* beta-Si3N4, H-Si pair (H_i–Si_N), N sublattice position coordinated by 3 Si atoms, mean separation 1.74 Å, total spin magnetization 0 μB (charge state 0), 1 μB (charge state -1): r2SCAN (remark: one charge is never the lowest (negative U); such values missed their lab check) structural relaxation energy of the q = 0 state from the atomic positions of the q = -1 state 1.75 eV